{"compound": "orthorhombic NiGe (1 0 0)", "system": "10.7 Å thick layer", "method": "DFT (LDA)", "calculated E_g [eV]": 0.0}
{"compound": "CuAl7 (1 1 0)", "space_group": "Pmmm", "system": "4.6 Å thick layer", "method": "DFT-PBEsol", "calculated E_g [eV]": 0.0}
{"compound": "MgO (1 1 0)", "system": "6.0 Å thick layer", "method": "PBE0@PBE", "calculated E_g [eV]": 4.3, "experimental value": "bulk MgO (rock salt, Fm-3m): band gap 7.7 eV"}
{"compound": "Hf2ZrSn3N8", "space_group": "C2/m", "method": "SCAN", "calculated E_g [eV]": 0.5}
{"compound": "AlNbAs2Br2", "space_group": "Pm", "method": "HSE06@PBE", "calculated E_g [eV]": 0.7}
{"compound": "Mg2AgSn2", "space_group": "I4_1/amd", "method": "DFT-PBEsol", "calculated E_g [eV]": 0.0}
{"compound": "BaCu2S2", "space_group": "I4/mmm", "method": "rev-vdW-DF2", "calculated E_g [eV]": 0.2, "experimental value": "BaCu2S2 (phase not stated): band gap 2.3 eV"}
{"compound": "TiO2 (anatase)", "system": "(1 0 0) slab, 5.7 Å thick layer", "method": "hybrid DFT (HSE06)", "calculated E_g [eV]": 3.7, "experimental value": "bulk TiO2 (anatase, I41/amd): band gap 3.2 eV"}